Simulation summary

r2SCAN gives Eu3GdP4O16 in Cm, #8 a density-of-states mass of conduction electrons of 18 mₑ, a conduction-band effective DOS at room temperature of 2e+21 per cm³, an energy separation to the next conduction band of the same spin of 0.00 eV, a spin splitting between the conduction band edges of 3.84 eV, an effective mass of a hole (m*_h) of 31 mₑ and a valence band DOS mass of 9.7 mₑ.
r2SCAN gives the thulium rhenium oxide Tm5Re2O12 in C2/m, #12 a density-of-states mass of conduction electrons of 1.8 mₑ, a conduction-band effective DOS at room temperature of 6.2e+19 per cm³, an energy separation to the next conduction band of the same spin of 1.03 eV, a spin splitting between the conduction band edges of 0.18 eV, an effective mass of a hole (m*_h) of 1.5 mₑ and a valence band DOS mass of 5.2 mₑ.